{"formula": "Cu₄NiSi₂S₇", "sg": "C2", "case": "at 3 GPa", "xc": "DFT-PBEsol", "magnetization M [μB/atom]": 0.1}